Simulation summary

Compound; Symmetry; System; Functional; Remark; Result
α-CoV2O6; C2/m; -; r2SCAN+U; -; "axial strain ε_a (%) at a volume strain of 1% 0.21; Δb/b (%) per 1% ΔV/V -0.02; % change in c per 1% change in cell volume 0.44"
BaThBr6; Pmma; holes; HSE06 + spin-orbit coupling; -; "600 K Seebeck coefficient when doped to 1e+18 carriers per cubic centimeter 691 μV/K; 600 K Seebeck coefficient when doped to 1e+19 carriers per cubic centimeter 493 μV/K; 600 K Seebeck coefficient when doped to 1e+20 carriers per cubic centimeter 298 μV/K; 600 K Seebeck coefficient when doped to 1e+21 carriers per cubic centimeter 126 μV/K"
TaInSr₂O₆; C2/m; holes; r2SCAN + spin-orbit coupling; -; "600 K Seebeck coefficient when doped to 1e+18 carriers per cubic centimeter 833 μV/K; 600 K Seebeck coefficient when doped to 1e+19 carriers per cubic centimeter 635 μV/K; 600 K Seebeck coefficient when doped to 1e+20 carriers per cubic centimeter 437 μV/K; 600 K Seebeck coefficient when doped to 1e+21 carriers per cubic centimeter 242 μV/K"
PbSe₂; Pa3̄; holes; r2SCAN + spin-orbit coupling; The undoped crystal's own electrons and holes change the coefficient by 10 μV/K or more up to 10¹⁸ per cm³ at 300 K, up to 10¹⁹ at 600 K and up to 10¹⁹ at 900 K, and the second set's often at heavier doping and lower temperature too. Those values hang on the gap, and on giving electrons and holes the same relaxation time. r2SCAN usually makes a gap too narrow. HSE06 gives these bands a gap of 0.32 eV; "highest power factor normalised by the relaxation time at 300 K with a Seebeck coefficient of magnitude no less than 100 microvolts per K 2.8 ×10¹⁰ W/(m K² s); highest power factor normalised by the relaxation time at 600 K with a Seebeck coefficient of magnitude no less than 100 microvolts per K 11 ×10¹⁰ W/(m K² s); highest power factor normalised by the relaxation time at 900 K with a Seebeck coefficient of magnitude no less than 100 microvolts per K 23 ×10¹⁰ W/(m K² s)"
Li₂C₂O₄; P2₁/c; -; DFT (r2SCAN); -; "high-frequency relative permittivity 2.52; phonon contribution to the static permittivity 6.31; index of refraction 1.59; refractive index anisotropy (Δn) 0.194; optical reflectivity at photon energies below E_g 0.052; high-frequency polarizability α_∞ 6.19 Å³ per formula unit"
LuGaO3; P63cm; -; DFT (r2SCAN); -; "powder SHG coefficient 0.50 pm/V; maximum SHG coefficient d for parallel pump and harmonic polarizations 0.88 pm/V; nonlinear optical Miller delta δ_M 0.019 pm/V"
AgSb2F12; P-1; -; r2SCAN+rVV10; -; "phonon cutoff frequency 717 cm^-1; maximum longitudinal phonon frequency at the Gamma point 717 cm^-1; centroid of the phonon DOS 298 cm^-1; first-moment Debye temperature 571 K; max. phononic bandgap width 51 cm^-1; E_ZPE 55.4 meV/atom"
CuGdO₂; P6₃/mmc; -; DFT-PBEsol; -; "frequency of the most intense IR-active phonon 298 cm^-1; intensity of the strongest IR band 1318 km/mol; sum of IR intensities 2144 km/mol; highest polar LO phonon frequency 702 cm^-1"
ScLaSe₃; Pnma; -; r2SCAN+rVV10; may be too low, without LO-TO splitting; phonon cutoff frequency 318 cm^-1
CdSe; R3m; -; r2SCAN+rVV10; -; "sum of the elastic compliance constants s11 and s12 at 0 K 12.1 1/TPa; 0 K compliance matrix element S13 -5.75 1/TPa; 0 K compliance matrix element S33 17.6 1/TPa"
ZnCdMg₃₀O₃₂; P4/mmm; -; DFT (r2SCAN); -; "high-frequency relative permittivity 3.11; phonon contribution to the static permittivity 7.47; index of refraction 1.76; refractive index anisotropy (Δn) 0.007; optical reflectivity at photon energies below E_g 0.076; high-frequency polarizability α_∞ 59.7 Å³ per formula unit"
BiAgF₄; P4/mmm; holes; HSE06 + spin-orbit coupling; The holes are so heavy that they may hop rather than move in bands, which the calculation assumes; "900 K Seebeck coefficient when doped to 1e+18 carriers per cubic centimeter 905 μV/K; 900 K Seebeck coefficient when doped to 1e+19 carriers per cubic centimeter 707 μV/K; 900 K Seebeck coefficient when doped to 1e+20 carriers per cubic centimeter 508 μV/K; 900 K Seebeck coefficient when doped to 1e+21 carriers per cubic centimeter 310 μV/K"